According to MS-B86bl, Sr2PdZnN (P4/mmm) has a theoretical band gap of 0.0 eV.
According to r2SCAN, NbVAu8 (Cmmm) has an energy of formation of -0.1 eV/atom.